Computed values

Crystal & System & Theory & Remark & Result \\
\hline
the second transition state in the aqueous cleavage of the Ge-Si bond of Ge(SiH3)(OH)2-SiH3 (a cluster model of SiGe) by water & 6 further explicit waters, in pure water, direct path with no adduct; at this point: 2 H transfers & ωB97M-V/SMD//B3LYP-D4 & - & net atomic charge of the germanium centre from intrinsic atomic orbitals 1.32 e; q$_{IAO}$(leaving Si) -0.27 e \\
SiH$_3$ on Si-terminated C54 TiSi$_2$(111) with 5.9 preadsorbed I atoms per nm² & 1.36 nm² cell & RPBE//rev-vdW-DF2 & the same calculation in rev-vdW-DF2 missed its lab check on clean surfaces; the surface itself rearranges; the layer has a lower arrangement that the search missed & formation energy referenced to gas-phase SiH$_4$ and H$_2$ 0.40 eV; adsorption energy relative to that on the clean surface (positive = destabilized) 0.38 eV \\